Simulation summary

InAsO₄ (P3₁21) was studied in MACE-MPA-0 (machine-learned potential), where its softest optical mode frequency at q = 0 (negative if unstable) equals 30.15 cm⁻¹.